Computed values

Q: What does optB88-vdW give for a neutral vanadium vacancy defect (Va(V)) in Ca2VIr3 [P6_3/mmc, no. 194] (36-atom cell, from the pure elements) (remark: doubtful: it includes the strain energy of another functional's geometry)?
A: The defect formation energy is 2.8 eV.